Simulation summary

TaMoN2 (space group P63/mmc), -1.5% biaxial strain in the (10-10) plane | DFT (r2SCAN) | c-axis length 11.31 Å | mass density 12.38 g/cm³ | average nearest-neighbor distance 2.176 Å | d_min(Mo–first shell) 2.198 Å | d_max from Mo to its first coordination shell 2.207 Å | out-of-plane strain ε⊥ for the (10-10) orientation 0.915 %
CdS (cadmium monosulfide) (space group P63mc), -0.5% biaxial strain in the (10-10) plane | DFT (PBE) | c-axis length 13.62 Å | mass density 4.618 g/cm³ | average nearest-neighbor distance 2.564 Å | d_min(Cd–first shell) 2.563 Å | d_max from Cd to its first coordination shell 2.567 Å | out-of-plane strain ε⊥ for the (10-10) orientation 0.527 %; vs measured: unstrained CdS (wurtzite, zincblende): density 4.82 g/cm³ (300 K)
CuSnO2 (space group P4mm), at 2 GPa | PBE+D3(BJ) (remark: doubtful) | c-axis length 3.834 Å
HfTiN2 (space group P4/mmm), -1% biaxial strain in the (100) plane | DFT (PBEsol) | c-axis length 4.324 Å | mass density 10.24 g/cm³ | average nearest-neighbor distance 2.162 Å | d_min(Ti–first shell) 2.162 Å | d_max from Ti to its first coordination shell 2.185 Å | out-of-plane strain ε⊥ for the (100) orientation 0.626 %
TaWSe4 (space group P-6m2), -2% uniaxial strain along [11-20] | PBE+D3(BJ) | c-axis length 12.72 Å | mass density 9.267 g/cm³ | average nearest-neighbor distance 2.555 Å | d_min(Se–first shell) 2.539 Å | d_max from Se to its first coordination shell 2.586 Å | ⟨ε⊥⟩ 0.359 %; vs measured: unstrained W0.50Ta0.50Se2 (alloy, CdCl2 type, R-3m): density 8.999 g/cm³ (powder, X-ray density)
HfW2MoN4 (space group P-3m1), +1.5% biaxial strain in the (10-10) plane | DFT (r2SCAN) | c-axis length 11.77 Å | mass density 13.61 g/cm³ | average nearest-neighbor distance 2.209 Å | d_min(Hf–first shell) 2.278 Å | d_max from Hf to its first coordination shell 2.288 Å | out-of-plane strain ε⊥ for the (10-10) orientation -1.066 %
InBN2 (space group P-6m2) | rev-vdW-DF2 (remark: doubtful) | c-axis length 5.118 Å
tetradymite-type Bi2Se2Te, +0.8% uniaxial strain along [11-20] | PBE+D3(BJ) (remark: doubtful) | c-axis length 28.78 Å; vs measured: unstrained Bi2Se2Te (tetradymite-type, R-3m): a = 4.183, c = 29.137 Å
LiSbO2 (space group P3m1), at 1 GPa | PBE+D3(BJ) (remark: doubtful) | c-axis length 4.595 Å
Ce (space group P63/mmc) | DFT (PBEsol) | c-axis length 5.702 Å | mass density 9.940 g/cm³; vs measured: Ce (Fm-3m): density 6.66 g/cm³ (293 K, given as specific gravity)
In2GaAlO6 (space group R3), +1.5% biaxial strain in the (11-20) plane | DFT (PBEsol) | c-axis length 13.79 Å | mass density 6.466 g/cm³ | average nearest-neighbor distance 1.961 Å | d_min(Al–first shell) 1.888 Å | d_max from Al to its first coordination shell 2.029 Å | out-of-plane strain ε⊥ for the (11-20) orientation -1.104 %
CsKH6SnO6 (space group R3) | DFT (r2SCAN) (remark: doubtful) | c-axis length 12.59 Å